{"compound": "trigonal TiSnSi2O8", "space_group": "No. 143", "method": "rigid-ion Morse (force field)", "volume [A^3/atom]": 20}
{"compound": "B2 cobalt aluminide", "space_group": "No. 221", "system": "at a pressure of 3 GPa", "method": "LDA (VWN)", "calculated band-gap energy [eV]": 0.0, "experiment": "CoAl (Pm-3m) at ambient pressure: band gap 0 eV (metallic, no gap)"}